Computed values

Compound  Symmetry  System  Theory  Result
orthorhombic Fr₄AuCl₃  Cmmm, #65  -  r2SCAN  a-axis length 10.22 angstrom; unit-cell parameter b 14.42 angstrom; c 5.085 angstrom
trigonal V₆NiP  P3, #143  -  r2SCAN+rVV10  computed VBM–CBM gap 0.00 eV
Ti2AlN  P63/mmc  Co substituting for Ti, 1 in 16  r2SCAN  a-axis length 2.969 angstrom; c 13.58 angstrom; average distance from the dopant site to its 3 nearest neighbors 2.193 angstrom; change in cell volume per atom -0.843 %
ordered InP₀.₈Sb₀.₂  -  thin film exposing the (010) face, ~11 Å thick ({110} of the parent cubic lattice)  r2SCAN  computed minimum direct energy gap 0.718 eV
tetragonal KBa₃Nb₄O₁₂  P4/mmm, #123  -  SCAN+rVV10  DOS near EF (about ±0.4 eV) 0.229 states/eV per atom
triclinic Bi₆Se₄S₂Te₃  P-1, #2  -  rev-vdW-DF2  formation energy from the elements -0.31 eV per atom
MgCdI4  P2/m  -  rev-vdW-DF2  cell volume per atom 35.3 Å^3/atom
tetragonal V₂W  I4/mmm, #139  -  HSE06  DOS near EF (about ±0.4 eV) 0.981 states/eV per atom
tetragonal La₂Cd₂PSbO₂  P4mm, #99  neutral cadmium antisite on the antimony site, supercell of 32 atoms  r2SCAN  mean radial displacement of the defect's first coordination shell (positive outward) -0.024 angstrom; largest host-atom relaxation distance 0.094 angstrom
Rh2Co5  R-3m  (11-20) surface, 5.1 Å film  PBEsol  DOS near EF (about ±0.2 eV) 1.225 states/eV per atom; spin polarization near the Fermi level -44.59 %; largest on-site spin moment 1.978 μ_B
HfZrSbAs  P-3m1  -  PBEsol  DOS near EF (about ±0.2 eV) 0.250 states/eV per atom; isotropic shear modulus μ (Hill approximation) 62.65 GPa; polycrystalline Young's modulus (Hill) 160.1 GPa; stiffness matrix element C11 167.0 GPa; stiffness matrix element C12 84.67 GPa; stiffness matrix element C13 98.25 GPa
tetragonal HfCoSi  P4/nmm, #129  substitutional copper impurity at the cobalt site, on 1 of 8 sublattice sites  PBEsol  DOS near EF (about ±0.4 eV) 0.659 states/eV per atom
monoclinic PdRu₆  C2/m, #12  -  LDA  DOS near EF (about ±0.4 eV) 1.106 states/eV per atom
ScAlO3 perovskite  Pnma  (100) surface, 7.8 Å film  rigid-ion Morse (force field)  surface energy γ 2.22 J/m2
MgZrNi2  -  (010) film, about 10 Å thick (on the ordered crystal's own axes), with Zn for the outermost Mg  BEEF-vdW  E_vac − EF 4.03 eV
orthorhombic CoNi₄Ag₃  Cmmm, #65  -  PBEsol+DMFT  long-time d-shell moment in the paramagnet (maximum over sites) 1.595 μ_B; largest equal-time local magnetic moment of any d shell 1.841 μ_B